Computed values

| Compound | Case | Method | Remark | Initial-state chemical shift of the In 1s binding energy from its mean in the defect-free film [eV] | Initial-state In 1s core-level shift (CLS) from the same atom's binding energy in the pristine structure [eV] |
|---|---|---|---|---|---|
| glassy InGaZnO₄ | In atom (bonded to 6 O; 3.53 Å from the defect) at an O vacancy (charge 0; the missing O was bonded to 1 In, 1 Ga and 1 Zn; nearest metals In at 1.8 Å, Zn at 1.9 Å, Ga at 2.3 Å, In at 2.9 Å and In at 3.5 Å) | DFT-r2SCAN | not checked against measurements; a learned potential made the glass; with the core hole its sign may differ | -0.20 | -0.01 |